Calculated properties

Crystal; Space group; Case; Theory; Result
rhombohedral CuCo3WTa; R3m; biaxial ε∥ = +0.5%, (0001) plane; r²SCAN; D(E) averaged from about 0.2 eV below to about 0.2 eV above EF 1.242 states/eV per atom
hexagonal FeBC; P63mc; -; GGA-PBEsol; "D(E) averaged from about 0.2 eV below to about 0.2 eV above EF 0.359 states/eV per atom; spin polarization near the Fermi level -24.60 %; maximum site-projected spin moment 2.633 μB"